r²SCAN+rVV10 on rev-vdW-DF2 geometries run on bare (111)-oriented nickel surface, ordered monolayer of the phosphonic acid C10H6F17O3P (R-PO(OH)2 → RPO3H* + ½ H2, R = 1H,1H,2H,2H-perfluorodecyl), 2.4 molecules per nm², 1 per cell (remark: not checked against measurements; uncertain by about 0.2 μB) finished: spin moment of the ferromagnetic slab after coating minus that before = -0.2 μB per molecule
DFT (r2SCAN) run on β-Ga2O3 (C2/m), Hf on Ga's site next to N on O's site, charge 0, on the O site with 4 Ga at 1.87 to 2.07 Å and the Ga site with 6 O at 1.94 to 2.07 Å (remark: such values missed their lab check, which had only other elements) finished: initial-state Ga 2p core-level binding energy shift relative to the pristine crystal for an atom 2.3 Å from the defect center = -0.16 eV, initial-state Ga 2p core-level binding energy shift relative to the pristine crystal for an atom 2.4 Å from the defect center = -0.18 eV, initial-state Ga 2p core-level binding energy shift relative to the pristine crystal for an atom 2.6 Å from the defect center = -0.39 eV
hybrid DFT (HSE06) run on Si vacancy with added H near the interface of SiO2 on 4H-SiC(11-20), 2.3 Å into the 4H-SiC from interface 1 (remark: one site in one model) finished: total spin magnetic moment (q = -2) = 1 μ_B, closest-neighbor bond length of the H atom, to C, charge state -2 = 1.103 angstrom, IAO-based partial atomic charge on H at total charge -2 = 0.23 e, largest Hirshfeld atomic magnetic moment, on C, in charge state -2 = 0.56 μ_B
RPBE//rev-vdW-DF2 run on adsorbed HCHO → adsorbed CH2 + adsorbed O on Ir(111) bearing 2.5 Me-amd ligands per nm², 1.61 nm² cell, Me-amd: N,N'-dimethylacetamidinate finished: activation energy from the adsorbed reactant = 1.11 eV, transition-state energy relative to the separately adsorbed products = 1.13 eV
RPBE//r²SCAN+rVV10 run on initially bare diamond(100), with symmetric dimers (2×1), after adsorbing 15.8 HF per nm², 1.01 nm² cell (remark: r2SCAN+rVV10 missed its lab check on level shifts; r2SCAN+rVV10's magnetism here may be an artefact) finished: surface-modification-induced change in vacuum level relative to the electrostatic potential at the slab center = 0.07 eV
DD-PBE0 on HSE06 geometries run on cubic Y2O3 (Ia-3), interstitial H next to interstitial H, charge +1, spin 1/2, about C1 symmetry, nucleus: O with 4 Y at 2.24 to 2.32 Å and 1 H at 2.54 Å, 2.54 Å from the atom with the most spin (remark: this charge is never the stable one) finished: ¹⁷O A_iso = -13.0 MHz, anisotropic ¹⁷O hyperfine coupling constant b (A∥ = a + 2b) = -9.00 MHz, quadrupolar coupling constant χ of oxygen-17 = -1.22 MHz, net spin within the atom's Voronoi cell = 0.051 electrons
rev-vdW-DF2//r²SCAN+rVV10 run on bare Ti(0001) facet, reaction SiH4 → SiH3* + H* (dissociative adsorption), 1.19 nm² cell (remark: not checked against measurements; its electronic state is in doubt; r2SCAN+rVV10's magnetism here may be an artefact) finished: energy change from the separated reactants to the product, at the best site located = -2.77 eV
DFT (LDA) run on wurtzite GaN alloyed with Zn and Sn at 8.33% and 8.33% of the cation sites, respectively, stress-free, one quasi-random Ga40Zn4Sn4N48 cell, uniform polarization reversal through the layered hexagonal structure (remark: not checked against measurements) finished: activation barrier for ferroelectric switching = 421.4 meV per formula unit, reaction energy of polarization switching, E_final − E_initial, without dopant rearrangement = 1.3 meV per formula unit, ferroelectric polarization Ps along c, half of the total reversal 2P_s = 133.2 μC/cm2
hybrid DFT (HSE06) run on V_Ga near the Al2O3/(110)-oriented In0.5Ga0.5As interface, 1.0 Å into the In0.5Ga0.5As from interface 1, the upper (110) face of In0.5Ga0.5As against Al2O3, at a site bonded to 3 As + 1 O (remark: one site in one model; one charge is only metastable; includes a wider rearrangement of the stack; not converged with the cell's size; this method missed its lab check; includes rebonding) finished: ΔQ (-1/-3) = 24.1 amu^½ Å
harmonic transition-state theory on optB88-vdW//rev-vdW-DF2 run on reaction Sc(CH3)Cp2* + H* → ScCp2* + CH4* on Al/Sc-terminated Al3Sc(111) (remark: the same calculation in rev-vdW-DF2 missed its lab check on barriers; an adsorbate's ring lies on the surface, and has nearly left its metal; the barrier may be far too high, as the path may not begin at the reactant's lowest pose) finished: log10 of the forward reaction rate per site in s⁻¹ at unit coverages and 200 °C = -0.5, log10 of the forward reaction rate per site in s⁻¹ at unit coverages and 300 °C = 2.1, log10 of the forward reaction rate per site in s⁻¹ at unit coverages and 400 °C = 3.9
PBEsol ΔSCF on HSE06 geometries run on amorphous HfO2 on amorphous InGaZnO4, Ga atom (bonded to 4 O at 1.82 to 1.91 Å; 3.2 Å from the defect's centre; 4.0 Å into the amorphous InGaZnO4 from the interface) at an O vacancy (charge 0; 2.4 Å into the amorphous InGaZnO4 from the interface) in a stack (remark: atoms' shifts narrowly missed their lab check; one small model of the interface; includes a wider rearrangement of the stack; atoms move off their sites) finished: Ga 2p core-electron binding energy shift (ΔCEBE), zeroed at the interior average of the amorphous InGaZnO4 film without the defect = 0.18 eV, initial-state (IS) core-level shift ΔEIS of Ga 2p, with the mean binding energy inside the defect-free amorphous InGaZnO4 taken as zero = 0.18 eV, core-hole relaxation contribution to the Ga 2p chemical shift vs. the defect-free a-InGaZnO4 interior average = 0.00 eV
DFT (PBEsol) run on (-111) facet of monoclinic HfO2 hydroxylated to 2.3 terminal and 2.3 bridging OH sites per nm², band of the Mo-O stretch of O bonded to two Hf and Mo (mixed with the symmetric Hf-O stretch of O bonded to two Hf and Mo; one mode per cell) at the reacting site before the step O-MoF5* + H2O → O-MoF4(OH)* + HF (earlier: MoF6 binds at O-H and loses F as HF), 1.3 nm² cell (remark: not checked against measurements; other bonds also changed, which the equation doesn't show) finished: IR band intensity per simulation cell (electric field along the surface normal) = 150 km/mol
HSE06 on r²SCAN geometries run on amorphous ternary oxide containing gallium and zinc in a mole ratio of 1 to 2, O atom (bonded to 2 Ga and 1 Zn at 1.80 to 1.98 Å), defect-free, quenched sample 3 (remark: such values missed their lab check; a learned potential made the glass) finished: ¹⁷O quadrupole coupling C_Q (eQV_zz/h) = 4.49 MHz
DFT (r2SCAN) run on NiSi (Pnma), pair of substitutional Ga on the Si site and off-centre substitutional O on the Ni site, MnP type structure, 96-site supercell (remark: not checked against measurements; may include binding to the vacancy beside O) finished: Eb of the most stable configuration found (Eb > 0 for attraction) = 0.185 eV
hybrid DFT (HSE06) run on rutile GeO2, N_O-N_O complex, charge +1, spin 1/2, about C1 symmetry, nucleus: O with 3 Ge at 1.87 to 1.92 Å, 2.46 Å from the atom with the most spin (remark: this charge is never the stable one) finished: ¹⁷O HFC principal value Aii (lowest in magnitude) = 11.5 MHz, ¹⁷O principal hyperfine coupling constant (middle by magnitude) = 12.9 MHz, ¹⁷O A-tensor eigenvalue of largest magnitude = -20.7 MHz, A_iso^core(¹⁷O) = 8.90 MHz
PBEsol on HSE06 geometries run on monoclinic ZrO2, Nb_Zr-V_O complex, charge -1, spin 1, on the O site with 4 Zr at a mean 2.21 Å, about C1 symmetry, nucleus: Zr with 7 O at 2.05 to 2.29 Å, 3.43 Å from the atom with the most spin finished: net spin within the atom's Voronoi cell = 0.022 electrons
RPBE on rescaled r²SCAN geometries run on an extra N atom in amorphous Ta4N, in one cell, at the most stable site, with nearby atoms Ta 2.14, Ta 2.15, Ta 2.18, Ta 2.20, Ta 2.27, Ta 2.30 Å away, without zero-point energy (remark: not checked against measurements; a learned potential made the glass) finished: solution energy per atom at the most stable site relative to N2 gas = -2.11 eV
DFT (r2SCAN) run on R-3c α-Ga2O3 with 1.56% Ta_Ga (Ta concentration 6.5×10²⁰ cm⁻³), periodic array of neutral dopants, at the undoped r2SCAN lattice, site symmetry 1, no spin-orbit coupling (remark: not checked against measurements; another form is close in energy, and other methods may prefer it) finished: M_tot per dopant = 1.01 μ_B, spin magnetic moment at the Ta site = 0.72 μ_B, moment carried by the atoms neighbouring tantalum = 0.03 μ_B
DFT (PBEsol) run on Mg diffusion along the Σ3 (112)[1-10] symmetric tilt grain boundary in fcc Al (remark: the same calculation in r2SCAN missed its lab check) finished: segregation energy relative to the most stable site in bulk Al (negative = favourable) = -0.20 eV
rev-vdW-DF2 run on H2O adsorbed on Rh(111) precovered with 3.0 PF3 per nm², 1.01 nm² cell (remark: this method missed its lab check on clean surfaces) finished: adsorption energy E_ads (negative = bound) = -0.58 eV, ΔE_ads relative to the clean surface (positive = weaker adsorption) = -0.08 eV
hybrid DFT (HSE06) run on sapphire (Al2O3), N_O defect, net spin 0 μB at charge +1 and 1 μB at charge 0 (remark: the spin is unsure; a lower electronic state was found; such energies were too low in their lab check) finished: vertical emission energy for recombination of a conduction band electron with the defect in charge state +1 = 1.76 eV, vertical optical transition energy for hole ionization at q = +1 = 6.36 eV
optB88-vdW//rev-vdW-DF2 run on SiH3N(CH3)2 on Ru/Si-terminated RuSi(110) (CsCl type) with 7.2 Cl/nm² precoverage, 0.97 nm² cell (remark: the same calculation in rev-vdW-DF2 missed its lab check on clean surfaces; the surface itself rearranges; the layer rearranges into a higher form than its reference, and a lower one may exist; it may split as it lands) finished: ΔE_ads relative to the clean surface (positive = weaker adsorption) = 0.67 eV
PBEsol on r²SCAN+rVV10 geometries run on shorted MIM capacitor with a wurtzite Al0.67Sc0.33N(0001) dielectric and Pt(111) electrodes, 8 cation planes thick, ordered alloy with zigzag chains of the rarer cation, fcc Pt strained to fit the film, abrupt single-domain model, with Sc in place of all the outermost cations at its top interface, polarized away from the top interface (remark: the same calculation in HSE06 missed its lab check) finished: electron Schottky barrier height with polarization pointing away from the interface = 1.94 eV, electron barrier height for polarization directed toward the interface = 1.77 eV, Schottky barrier for holes ΦBp (P away from the contact) = 0.74 eV, hole barrier height for polarization directed toward the interface = 0.91 eV
DFT (PBEsol) run on W (Im-3m), Pt randomly substituted for W, 3.0 per 100 lattice sites finished: typical dNN(Pt–Pt) = 5.31 angstrom, typical nearest-neighbor distance from Pt to W = 2.73 angstrom, typical dNN(W–W) = 2.70 angstrom